DFT results

At the r²SCAN level, a neutral V$_\text{Si}$ center (site 6 of 12) in ordered Ge$_{0.25}$Si$_{0.75}$ (space group P3m1) (48-atom supercell) shows a mean outward shift of the defect site's first shell of neighbours of -0.088 Å and a largest shift of a host atom of 0.337 Å.
At the GGA-PBE level, a neutral Mo$_\text{Fe}$ center (10-fold site) in Mo$_{3}$Fe$_{3}$Al$_{2}$C$_{2}$ (space group P$\bar{4}$m2) (30-atom supercell) shows a mean outward shift of the defect site's first shell of neighbours of 0.097 Å and a largest shift of a host atom of 0.103 Å.